AuAl2 (Fm-3m, No. 225), vacancy-mediated migration of Mo, on Al's site, paired with a vacancy of Al | r2SCAN meta-GGA (remark: this method missed its lab check; may not be converged with the cell's size) | diffusion activation energy at constant vacancy concentration: 1.00 eV
α-cristobalite SiO2(101) with 4.9 single silanols per nm², C atom (in C6H17HfN2O; bonded to 3 H and N; 3.1 Å above the adsorbate-free surface's top heavy atom) of the adsorbed product of the step O-Hf(NEtMe)3* + H2O → O-Hf(NEtMe)2(OH)* + HNEtMe (earlier: Hf(NEtMe)4 binds at O-H and loses NEtMe as HNEtMe), coverage 0.61 per nm² | PBEsol ΔSCF on r²SCAN+rVV10 geometries (remark: not checked against measurements; the product may have lower forms) | C 1s CLS referenced to C bonded to 3 H and N in free Hf(NMeEt)4, average of 4 like atoms: 0.28 eV
uncharged aqueous species [Sc(C6H5O7)(H2O)4], distorted pentagonal bipyramidal, singlet, ligand bound by 1 alcohol O and 2 carboxyl O, protonated at carboxyl O; ligand, in any protonation state: citrate | ωB97M-V/SMD//B3LYP-D4 with no outer waters | IAO partial charge of Sc: 1.39 e | IAO charge on the 2-hydroxypropane-1,2,3-tricarboxylate ligand: -2.07 e | mean q_IAO per H₂O ligand: 0.17 e | net atomic charge of the most positive H from IAO population analysis: 0.438 e
adsorbed SiH2Cl on the silicon-terminated (111) surface of CoSi2 already bearing 3.6 CO per square nanometer, 1.12 nm² cell | rev-vdW-DF2 (remark: this method missed its lab check on clean surfaces) | formation energy w.r.t. SiH4(g) + HCl(g) + H2(g): -1.40 eV | ΔE_ads relative to the clean surface (positive = weaker adsorption): 0.34 eV
monoclinic HfO2, nearest-neighbor Ti_Hf–Si_Hf pair, charge -1, spin 1/2, about C1 symmetry | PBEsol on HSE06 geometries | total net spin on hafnium atoms: 0.06 electrons | total net spin on oxygen atoms: 0.11 electrons | total net spin on silicon atoms: 0.00 electrons | total net spin on titanium atoms: 0.83 electrons
oxygen vacancy with 2 incorporated hydrogen atoms near the interface of amorphous HfO2 on amorphous InGa3Zn2O8, 0.7 Å into the amorphous InGa3Zn2O8 from interface 1 | TASK (remark: one site in one model; the glass itself may hold the carrier; the passivant doesn't stay bonded at the defect; includes a wider rearrangement of the stack; the same calculation in HSE06 missed its lab check) | trap energy ET − EV for the +4/+2 transition, with respect to the a-InGa3Zn2O8 valence band: 2.32 eV
Ni(111) (one adatom), reaction Ni* + 2 HCl(g) + 2 pyridine(g) → NiCl2(py)2(g) + H2(g) (py = pyridine) at the added Ni atom (originally bonded to 3 Ni), 1.30 nm² cell | r²SCAN+rVV10 (remark: not checked against measurements; a structure isn't fully relaxed; another spin state is close in energy) | ΔE_overall per atom removed: -2.94 eV
rearranged form of fluorinated β-Ga2O3(010), with terminal F and bridging F, recoil ejection of F from the surface, kick along the outward normal to the F atom, which has 2 F-Ga bonds to the surface and lies 0.31 Å below the highest atom, 1.37 nm² cell at 0 K | r²SCAN molecular dynamics (remark: not checked against measurements; from the kinematics of one elastic head-on hit from behind, so not a sputtering threshold) | incident He ion energy Ei at which T_max reaches the recoil threshold: 11.5 eV | incident Ne ion energy Ei at which T_max reaches the recoil threshold: 6.61 eV | incident Ar ion energy Ei at which T_max reaches the recoil threshold: 7.55 eV | incident Kr ion energy Ei at which T_max reaches the recoil threshold: 11.0 eV | incident Xe ion energy Ei at which T_max reaches the recoil threshold: 14.9 eV | electron beam energy at the knock-on threshold: 54.3 keV